Simulation summary

crystal, symmetry, case, theory, remark, ω_max(Γ) [cm⁻¹]
ordered Cd₀.₂Hg₀.₈S, I4̄, -, Stillinger-Weber (force field), without LO-TO splitting, 357
Al2 In1 Mg3 Y6, Immm, -, PET-OMat-S (machine-learned potential), without LO-TO splitting, 245
C1 N2 Rb2, C2/m, -, PET-OMat-S (machine-learned potential), without LO-TO splitting, 1993
Ti6WMoC4, R3m, -, SevenNet-l3i5 (machine-learned potential), without LO-TO splitting, 676
Fe2 Mo1 Ni1, P4/mmm, P = 2.5 GPa, GGA-PBEsol, without LO-TO splitting, 265
Cd1 Mg1 Te6 Zn4, Pmm2, -, PET-OMat-S+D3(BJ) (machine-learned potential), without LO-TO splitting, 297
Ni5 Os1, Cmmm, -, r²SCAN, without LO-TO splitting, 280
ordered Cs₀.₂₅Rb₀.₂₅Li₀.₅I, Imm2, -1% biaxial strain parallel to (100), r²SCAN, without LO-TO splitting, 324
ordered In₀.₁₂₅Ga₀.₆₂₅Al₀.₂₅Sb, R3m, -, GGA-PBEsol, without LO-TO splitting, 319
Co1 F6 Pt1, R3̄, P = 3 GPa, r²SCAN, without LO-TO splitting, 572
Rh2CuGe, Fm-3m, -, PET-OMAD-S (machine-learned potential), without LO-TO splitting, 226
Br2 O2 Sr2 Zn1, C2/m, -0.5% biaxial strain parallel to (100), r²SCAN, without LO-TO splitting, 694